First-principles data

MgHg<sub>2</sub>Te<sub>3</sub> [#9], (010) slab, 20.6 Å thick film / DFT-HSE06 / surface formation energy: 0.23 J m⁻²
In2Ga2BAs5 [R3m], (11-20) surface, 8.0 Å film / PET-MAD-S 1.6 (machine-learned potential) / surface formation energy: 0.41 J m⁻²